According to r2SCAN on HSE06 geometries, the Si_In–O_i pair in bixbyite diindium trioxide (charge +2, spin 1/2, on the In site with 6 O at a mean 2.19 Å, about C1 symmetry, nucleus: In with 6 O at 2.11 to 2.21 Å, 2.6 Å from the atom with the most spin) (remark: the isotropic part lacks core polarization) has an isotropic ¹¹⁵In hyperfine coupling a of -22.1 MHz and an axial ¹¹⁵In hyperfine coupling b (A∥ = a + 2b) of -0.71 MHz.